* Mn6Co5Ge (Cmmm): r²SCAN atomic volume 12 Å³ per atom
* orthorhombic Sc11Rh4Al9 (#65): r²SCAN particle elongation (Gibbs–Wulff construction) 1, Wulff shape flatness 1.069, fraction of the Wulff shape covered by the predominant {hkl} family 19 %, mean surface energy of the equilibrium morphology 1.52 J/m², formation energy at a particle size of 5 nm -0.486 eV/atom, sphericity of the Wulff shape 0.96
* monoclinic gallium(III) selenide: the study of doping limits (r²SCAN+rVV10, against HSE06's band edges) n-type doping limit below the conduction band minimum 0.08 eV, p-type Fermi level limit above Ev -0.08 eV, minimum of the electron and hole doping limits -0.08 eV
* hexagonal strontium digallide (SrGa2) (#191), (10-11) surface: r²SCAN (remark: on (10−11), N next to Sr, H to Ga) r2SCAN final-state (FS) energy of NH3 split into neighbouring adsorbates -0.53 eV
* FeB-type YPt: PBEsol bulk modulus B0 114 GPa
* monoclinic barium metasilicate (BaSiO3) (#14): r²SCAN+rVV10 bulk modulus B0 78 GPa
* hexagonal CaIn2P2 (0001) surface (#194): r²SCAN (remark: on (0001), next to In) r2SCAN activation energy for CH4 dissociation from the gas phase 1.32 eV, energy barrier for CH4 dissociation from the molecularly adsorbed state (r²SCAN) 1.45 eV, ETS(CH4 dissociation, r²SCAN) 1.32 eV, r2SCAN final-state (FS) energy of CH4 split into neighbouring adsorbates -0.44 eV
* hexagonal LiGa5 (#191): r²SCAN+rVV10 atomic volume 19 Å³ per atom
* cubic CaAuBi: r²SCAN heat of formation -0.8 eV/atom
* rhombohedral Sc3IrO6 (#148), point defect Mg_Sc: the study of a defect (r²SCAN, against HSE06's band edges, with one trapped carrier's self-interaction removed) E_f(defect) at EF = (EV + EC)/2 for the most favorable chemical potentials -1.00 eV, defect formation energy at mid-gap on the lowest-energy site under the most favorable growth conditions -1.00 eV
* TbPdSn (Pnma): r²SCAN (remark: 4f moments left out) magnetic moment per atom 0.0 μB per atom
* tetragonal ZrMoN (#129), point defect Zn_i: r²SCAN (remark: with one N atom pushed out of its site) insertion voltage for a single Zn atom -3.12 V, excess volume of the cell with one added Zn atom over the pristine cell 18.4 Å3